First-principles data

tetragonal ZnBeTe$_2$ (space group P$\bar{4}$m2), temperature: 300 by r2SCAN+rVV10 => lattice thermal conductivity in its best direction at 300 K by the Boltzmann equation in r2SCAN 22.64 W/(m K), mean lattice thermal conductivity with one isotope of each element at 300 K by the Boltzmann equation in r2SCAN 23.42 W/(m K), share of the heat-carrying phonons' scattering that is by four-phonon collisions at 300 K by the Boltzmann equation in r2SCAN 11.6 %, free path beyond which half of the heat is carried at 300 K by the Boltzmann equation in r2SCAN 119.2 nm, lattice thermal conductivity along a at 300 K by the Boltzmann equation in r2SCAN 22.64 W/(m K), lattice thermal conductivity along b at 300 K by the Boltzmann equation in r2SCAN 22.64 W/(m K)
trigonal Ti$_2$SnO$_6$ (space group P$\bar{3}$1m) by Boltzmann equation in r2SCAN => share of the lattice thermal conductivity that is tunnelling between modes at 300 K by the Boltzmann equation in r2SCAN 7.95 %, ratio of the best direction's lattice thermal conductivity to the worst's at 300 K by the Boltzmann equation in r2SCAN 1.03, lattice thermal conductivity in its worst direction at 300 K by the Boltzmann equation in r2SCAN 7.73 W/(m K), mean width of the phonons, as a share of their frequency, at 300 K by the Boltzmann equation in r2SCAN 5.70 %, mean lattice thermal conductivity in r2SCAN at 300 K 7.9 W/(m K)